First-principles data

In the lab, unstrained V2O5 (Pmmn) shows an electronic permittivity of 4 and a refractive index of 2.42. Within PBEsol, orthorhombic V2O5 in #59 (biaxially strained by +3% in the (100) plane) is found to have a lowest zone-center optical phonon frequency (negative if imaginary) of 67.42 cm⁻¹, a mean clamped-ion dielectric constant of 5.229 and a directionally averaged long-wavelength refractive index of 2.287.
Within SevenNet-0 (machine-learned potential), BiCdCs in #129 (+1.8% [100]/[001] shear strain) (remark: doubtful: it relaxed to a cell whose proportions differ from the given one's by over 8%) is found to have a lowest zone-center optical phonon frequency (negative if imaginary) of 20.40 cm⁻¹.
Within r²SCAN, Al6AsP2Sb3 in C2/m is found to have a lowest zone-center optical phonon frequency (negative if imaginary) of 80.39 cm⁻¹.
Zn4STe3 in #156 was studied in PBEsol, where its lowest zone-center optical phonon frequency (negative if imaginary) equals 33.76 cm⁻¹, its directionally averaged lattice thermal conductivity κL at 300 K equals 6.527 W/mK, its lattice thermal conductivity perpendicular to the c axis at 300 K equals 6.723 W/mK, its κL along the c axis at 300 K equals 6.135 W/mK and its direction-averaged lattice contribution to the thermal conductivity at 300 K with every element isotopically pure equals 6.702 W/mK.
Within LDA, AlRu2Nb in #225 is found to have a lowest zone-center optical phonon frequency (negative if imaginary) of 206.2 cm⁻¹.
Ga4InP2Sb3 in #160 (under 4 GPa pressure) was studied in PET-OMat-S (machine-learned potential), where its lowest zone-center optical phonon frequency (negative if imaginary) equals 28.93 cm⁻¹.
Pb5S4Te in #166 (biaxially strained by -1% in the (11-20) plane) was studied in PBEsol, where its lowest zone-center optical phonon frequency (negative if imaginary) equals 31.09 cm⁻¹.
PdCs2Br3Cl in #38 was studied in PET-MAD-S 1.6+D3(BJ) (machine-learned potential), where its lowest zone-center optical phonon frequency (negative if imaginary) equals 53.01 cm⁻¹.
Within AM05, HfS in #109 (biaxially strained by -3% in the (001) plane) is found to have a lowest zone-center optical phonon frequency (negative if imaginary) of 130.5 cm⁻¹.
Within SOGGA11, PdRhAs in #129 is found to have a lowest zone-center optical phonon frequency (negative if imaginary) of 45.06 cm⁻¹.
HfSrF6 in #225 was studied in PBEsol, where its lowest zone-center optical phonon frequency (negative if imaginary) equals 31.13 cm⁻¹, its mean clamped-ion dielectric constant equals 1.882, its directionally averaged long-wavelength refractive index equals 1.372 and its signed birefringence (nε − nω) equals 0.000.
Within r²SCAN, CdCu2GeS2Se2 in #42 (biaxially strained by -1.2% in the (001) plane) is found to have a lowest zone-center optical phonon frequency (negative if imaginary) of 52.43 cm⁻¹.
Within r²SCAN, Ge3Si3C2 in #25 (under 3 GPa pressure) is found to have a lowest zone-center optical phonon frequency (negative if imaginary) of 93.30 cm⁻¹.
PdSrF6 in #225 (biaxially strained by +3% in the (001) plane) was studied in PET-MAD-S 1.6 (machine-learned potential), where its lowest zone-center optical phonon frequency (negative if imaginary) equals -68.10 cm⁻¹.
AlHg3La in #107 was studied in HSE06, where its lowest zone-center optical phonon frequency (negative if imaginary) equals 37.94 cm⁻¹.
Within HSE06, PbCo2Sc in #225 (remark: doubtful) is found to have a lowest zone-center optical phonon frequency (negative if imaginary) of 140.6 cm⁻¹.
Within PBEsol, NaLiGeF6 in #149 is found to have a lowest zone-center optical phonon frequency (negative if imaginary) of 117.0 cm⁻¹, a mean clamped-ion dielectric constant of 1.975, a directionally averaged long-wavelength refractive index of 1.405 and a signed birefringence (nε − nω) of -0.027.
Nb3TaSe2 in #99 (biaxially strained by +3% in the (001) plane) was studied in HSE06+D3(BJ), where its lowest zone-center optical phonon frequency (negative if imaginary) equals 62.94 cm⁻¹.
Within r²SCAN, BiTaO4 in I41/a is found to have a lowest zone-center optical phonon frequency (negative if imaginary) of 59.93 cm⁻¹, a mean clamped-ion dielectric constant of 5.460, a directionally averaged long-wavelength refractive index of 2.337 and a signed birefringence (nε − nω) of -0.096.
Within PET-OMat-S (machine-learned potential), Pt2ZrSr in #123 is found to have a lowest zone-center optical phonon frequency (negative if imaginary) of 68.87 cm⁻¹.
Zn2NiCo in #123 was studied in PET-OMat-S (machine-learned potential), where its lowest zone-center optical phonon frequency (negative if imaginary) equals 74.03 cm⁻¹.
Experimentally, unstrained In2O3 (Ia-3) has an electronic permittivity of 3.95. Experimentally, unstrained In2O3 (cubic, Tl2O3 type, Ia-3) has a refractive index of 2.08 (at 589.3 nm). In2O3 in Pbcn (-1.5% uniaxial strain along [010]) was studied in r²SCAN+D4, where its lowest zone-center optical phonon frequency (negative if imaginary) equals 94.82 cm⁻¹, its mean clamped-ion dielectric constant equals 4.625 and its directionally averaged long-wavelength refractive index equals 2.151.
Ag2AuHf in #139 was studied in PBEsol, where its lowest zone-center optical phonon frequency (negative if imaginary) equals 103.0 cm⁻¹, its ρph(300 K) in the ab plane equals 22.93 uOhm cm, its ρph(300 K) along c equals 53.17 uOhm cm, its EPC constant λ equals 0.455 and its mean free path le of conduction electrons at 300 K equals 5.478 nm.
Within HSE06, MnNaCl3 in #148 (+3% equibiaxial strain in (11-20), other strain components zero) is found to have a lowest zone-center optical phonon frequency (negative if imaginary) of 78.70 cm⁻¹.
Within HSEsol, IrMo in #123 is found to have a lowest zone-center optical phonon frequency (negative if imaginary) of 146.8 cm⁻¹.
Within vdW-DF2, InHgBr in #216 is found to have a lowest zone-center optical phonon frequency (negative if imaginary) of 46.49 cm⁻¹.
ZrTiC2 in #166 was studied in MACE-MPA-0 (machine-learned potential), where its lowest zone-center optical phonon frequency (negative if imaginary) equals 189.7 cm⁻¹.
Within MACE-MPA-0 (machine-learned potential), In2S3 in #167 (biaxially strained by -3% in the (11-20) plane) is found to have a lowest zone-center optical phonon frequency (negative if imaginary) of 59.66 cm⁻¹.
SnCu4SiS6 in #8 (-3.6% equibiaxial strain in (001), other strain components zero) was studied in PET-OMat-S (machine-learned potential), where its lowest zone-center optical phonon frequency (negative if imaginary) equals 53.79 cm⁻¹.
Within r²SCAN, orthorhombic Bi2SiO5 in #36 (uniaxial strain ε = -2% along [100]) is found to have a lowest zone-center optical phonon frequency (negative if imaginary) of 58.15 cm⁻¹, a mean clamped-ion dielectric constant of 4.589 and a directionally averaged long-wavelength refractive index of 2.142.
SrAg2S2 in I4/mmm was studied in PBEsol, where its lowest zone-center optical phonon frequency (negative if imaginary) equals 32.93 cm⁻¹.
When unstrained B (rhombohedral, R-3m) is measured, the thermal conductivity is 27 W/(m K) (298 K). When unstrained B (β-rhombohedral, R-3m) is measured, the thermal conductivity is 27.4 W/(m K) (298 K). Within r²SCAN, alpha-B (uniaxial strain ε = +1.5% along [11-20]) is found to have a lowest zone-center optical phonon frequency (negative if imaginary) of 486.0 cm⁻¹, a directionally averaged lattice thermal conductivity κL at 300 K of 113.5 W/mK, a lattice thermal conductivity perpendicular to the c axis at 300 K of 85.59 W/mK, a κL along the c axis at 300 K of 169.4 W/mK and a direction-averaged lattice contribution to the thermal conductivity at 300 K with every element isotopically pure of 132.2 W/mK.